DFT results

monoclinic CsLaTiO4 in P21/m was studied in r²SCAN shifted to the HSE06 gap, where its photon energy at which the direct absorption coefficient reaches 1 μm⁻¹ equals 5.86 eV, its calculated blueshift of the absorption onset from the bandgap equals 0.08 eV, its photon energy at which the direct absorption coefficient reaches 10 μm⁻¹ equals 6.11 eV, its direct-transition absorption coefficient α(589 nm) equals 0.00 per μm and its ideal solar cell efficiency for a 0.5 μm thick absorber with direct absorption only equals 0.0 %. cubic CuAuZnAl in F-43m was studied in r2SCAN, where its electronic density of states at the Fermi level N(EF) equals 0.18 per eV per atom. Within r²SCAN+U, MnSb2O6 in P321 is found to have a mn* parallel to the (001) plane of 0.29 m₀ and a me*[001] of 0.34 m₀. Within r2SCAN, monoclinic Mg3Ir2H12 in Cm is found to have an electron occupation of the 5d subshell per iridium atom of 8.2, a VBM-referenced center of mass of the occupied Ir 5d partial DOS of -1.82 eV, an electron occupation of the 1s subshell per hydrogen atom of 1.3 and a VBM-referenced center of mass of the occupied H 1s partial DOS of -2.91 eV. FeRuO4 in P21/c was studied in r²SCAN+U, where its electron effective mass me* at 29° from the (001) normal equals 0.78 m₀, its b-axis electron effective mass equals 6.8 m₀ and its electron mass 29° off the a-axis equals 8.7 m₀. Within r2SCAN, tetragonal Ti5MnRh4 in P4/mmm is found to have an electronic density of states at the Fermi level N(EF) of 0.48 per eV per atom. monoclinic Na2WMoO6 in P21/c was studied in r²SCAN+U, where its nearest-neighbour bond length d(W–O) equals 1.89 Å, its nearest-neighbour bond length d(Mo–O) equals 1.98 Å and its nearest-neighbour bond length d(Na–O) equals 2.39 Å. Within r²SCAN+rVV10, TiTaTe4 in P-3m1 is found to have an electric field gradient Vzz at Ti of -2.96 ×10²¹ V/m², a Ti quadrupolar asymmetry parameter ηQ of 0.00, a size of the Ti NMR quadrupolar coupling CQ of 17.7 MHz, a highest ν_NQR(Ti) of 3.79 MHz, an electric field gradient Vzz at Ta of -20.3 ×10²¹ V/m² and a Ta quadrupolar asymmetry parameter ηQ of 0.00. Within r²SCAN+rVV10, monoclinic CsRbUSe3 in C2/c is found to have a nearest-neighbour bond length d(U–Se) of 2.66 Å, a nearest-neighbour bond length d(Rb–Se) of 3.26 Å and a nearest-neighbour bond length d(Cs–Se) of 3.81 Å. Within r2SCAN, trigonal Mo2Al in P-3m1 is found to have a σ_abs/V for a small spherical nanoparticle in water at λ = 400–700 nm of 8.2 μm²/μm³ and a σ_abs/V for a small spherical nanoparticle in water at λ = 700–1350 nm of 5.7 μm²/μm³. Within r2SCAN, orthorhombic Ca3RhAg2 in Cmmm is found to have a bandwidth of hyperbolic dispersion of 0.00 eV and a ⟨ε2^inter⟩ (800–2500 nm) of 39. Ca2ZnGe in P21/m was studied in r2SCAN, where its ωp equals 0.57 eV, its root mean square (RMS) electron velocity on the Fermi surface equals 2.28 ×10⁵ m/s, its ρ·λ equals 405 ×10⁻¹⁶ Ω m², its smallest intraband plasma frequency equals 0.32 eV, its plasma frequency along the direction where it is highest equals 0.74 eV and its electrical resistivity times electron mean free path (ρ·λ) for transport along the best axis equals 285 ×10⁻¹⁶ Ω m². Y2InP in R-3m was studied in r²SCAN+rVV10 (remark: metallic, and in good metals electrons carry most of the heat), where its electronic contribution to the thermal conductivity (WF law, PBEsol, 300 K) equals 14 W/mK, its B/G equals 1.76, its speed of sound (longitudinal) equals 4.75 km s⁻¹, its sound velocity vT (shear mode) equals 2.70 km s⁻¹, its average sound speed v_avg equals 3.01 km s⁻¹, its TD equals 302 K and its κph,min equals 0.64 W/mK. Within r2SCAN, orthorhombic Sr3Ag2Sn in Cmmm is found to have a nearest-neighbour bond length d(Sr–Ag) of 3.39 Å and a nearest-neighbour bond length d(Sr–Sn) of 3.42 Å. Within r2SCAN, cubic ScMgPtAg in F-43m is found to have a compression modulus of 110 GPa. Within r2SCAN, tetragonal Ba5Zn4Al in P4/mmm is found to have a nearest-neighbour bond length d(Ba–Zn) of 3.51 Å and a nearest-neighbour bond length d(Ba–Al) of 3.57 Å.